First-principles data

Formula	Symmetry	Case	Theory	Remark	Result
Ca2Mg3Y(110) surface	P4/mmm	5.4 Å slab	r2SCAN+D3(BJ)	doubtful	density of states within about 0.2 eV of the Fermi level 0.936 states/eV per atom
MgNi2Zr	-	(110)-oriented slab, approximately 9 Å thick, with Al on the outermost Mg sites	GGA-PBEsol	-	density of states within about 0.2 eV of the Fermi level 0.699 states/eV per atom
B19 IrW(110) surface	Pmma	8.2 Å slab	GGA-PBEsol	-	density of states within about 0.2 eV of the Fermi level 0.866 states/eV per atom
Ti2V3C4	C2/m	-	GGA-PBEsol	-	density of states within about 0.2 eV of the Fermi level 0.420 states/eV per atom; shear modulus (Hill average) 161.8 GPa; Young's modulus (Hill average) 396.6 GPa; Poisson's ratio (Hill average) 0.226; longitudinal speed of sound in a polycrystal 9.155 km/s; transverse speed of sound in a polycrystal 5.448 km/s